DFT results

Within transition-state theory on ωB97M-V//r2SCAN+rVV10, the reaction MoOCl4 → MoOCl4* (with its Mo=O added across a bond of the surface's Si, which opens) on F-terminated amorphous SiO2 (4.1 F nm⁻²) (1.45 nm² supercell, gas pressure 10 Pa) (remark: r2SCAN+rVV10 missed its lab check on sticking probabilities; a higher saddle may lie on the way; one patch of a glass that a learned potential made; the slab has a lower form; with estimated vibrations) is found to have a log10[k(250 °C)/s⁻¹] for the adsorbed precursor state reacting of -4.6.
The reaction O-H* + MoO2Cl2 → O-MoO2Cl* + HCl at a full inhibitor layer of aniline (bound by aniline + NH2* → C6H6N* + NH3; 3.8 per nm²), less one molecule per cell, on monoclinic HfO2(001) after amination to coverages of 3.8 nm⁻² bridging NH2 and 3.8 nm⁻² bridging OH (1.06 nm² supercell, gas pressure 10 Pa) was studied in transition-state theory on ωB97M-V//r2SCAN+rVV10 (remark: not checked against measurements; from a constrained structure, not a true saddle; the slab has a lower form; the true top may be higher; with estimated vibrations), where its log10[k(400 °C)/s⁻¹] for the adsorbed precursor state reacting equals 1.9.
Within transition-state theory on optB88-vdW//r2SCAN+rVV10, the reaction RuO4 → RuO3* + O* at a full inhibitor layer of butyltrihydroxysilane (bound by Si(nBu)(OH)3 → SiC4H11O3* + ½ H2; 5.4 per nm²), less one molecule per cell, on Cu (111), bare (1.48 nm² supercell, gas pressure 10 Pa) (remark: not checked against measurements; from a constrained structure, not a true saddle; the inhibitors move aside, over an unknown barrier; the rate leaves out the wait in a deeper state, so may be far too fast; the reference layer relaxed to a lower form; the top may be a constrained point on the way into the layer; with estimated vibrations) is found to have a log10[k(250 °C)/s⁻¹] for the adsorbed precursor state reacting of 4.3.